Within r2SCAN on HSE06 geometries, B on C's site in 3C-SiC in F-43m (3C polytype, charge +1, spin 1, about C3v symmetry) (remark: the ground state is unsure) is found to have a net spin on all the B atoms of 0.54 electrons, a net spin on all the C atoms of 1.14 electrons and a net spin on all the Si atoms of 0.32 electrons.